Calculated properties

intermetallic TaNb2Ru9 in P4/mmm was studied in DFT-PBEsol (remark: doubtful: it includes the strain energy of another functional's geometry), where its formation energy per atom equals -0.13 eV atom⁻¹.
indium oxide (In2O) in Pn-3m was studied in DFT-PBEsol, where its density equals 6.418 g/cc, its average nearest-neighbor distance ⟨dNN⟩ equals 2.177 angstrom, its a-axis length equals 5.028 angstrom and its mean bond length between the In site and its 2 nearest neighbours equals 2.177 angstrom. Measurements on In2O (phase not stated) find a density of 6.99 g/cm³.
Within PBE+D3(BJ), O2 Si1 in Pna21 (remark: doubtful) is found to have a hole effective mass mh* harmonically averaged over directions of 2.916 m0.
hafnium tantalum silicide (HfTaSi4) in Pmma was studied in DFT (r2SCAN) (remark: doubtful: it includes the strain energy of another functional's geometry), where its formation energy per atom equals -0.38 eV atom⁻¹.
tungsten titanium carbide (WTiC2) in P-6m2 was studied in DFT (r2SCAN), where its lowest ω_opt(Γ) (< 0 if imaginary) equals 255.8 1/cm.
Pb2HfZrO6 in P4/mmm was studied in DFT-PBEsol, where its calculated band-gap energy equals 2.36 eV.
ordered Ta0.5Nb0.5As0.5P0.5 in Imm2 ((001) plane strained biaxially by +1.5%) was studied in DFT-PBEsol (remark: doubtful: the average over energy may be far from the value at the Fermi level itself, and can even change the other way), where its electronic DOS in a window of about ±0.2 eV centered on the Fermi energy equals 0.170 states/eV per atom.
ordered Y3Sc0.5In0.5N4 in C2/m ((001) plane strained biaxially by +1%) was studied in DFT-PBEsol, where its mean atomic volume equals 13.9 Å³/atom.
Within DFT-PBE, PrFe4P6 in C2/c is found to have an a-axis length of 8.578 angstrom, a b-axis length of 7.456 angstrom, a lattice constant c of 10.00 angstrom and a conventional-cell β of 104.9 °.
cubic diamond (C) was studied in DFT-PBEsol, where its ν_VRH equals 0.080, its theoretical Vickers hardness (Hv, empirical model) equals 79.43 GPa, its vL (polycrystal) equals 18.02 km s⁻¹, its vt (polycrystal) equals 12.18 km s⁻¹ and its θD from elastic constants equals 2225 K. In experiments on it, the Poisson's ratio is 0.07 (diamond, CVD), the Knoop hardness is 7000 kgf/mm² (diamond, 298 K), the longitudinal speed of sound is 18.2 km/s (diamond, 298 K), the transverse speed of sound is 12.3 km/s (diamond, derived from measured elastic constants) and the Debye temperature is 1840 K (diamond, measured at about half the Debye temperature).
Within RPBE, MgCdS2 in R3m (+1% biaxial strain in the (0001) plane) is found to have a me* of 0.20 m0.
Within DFT (r2SCAN), Sr2BiTaO6 in R-3 is found to have a formation energy per atom of -2.79 eV atom⁻¹.